Calculated properties

LiPmTe2 (#156) was studied in HSE (remark: 4f moments left out), where its magnetic moment per atom equals 0.00 μ_B/atom.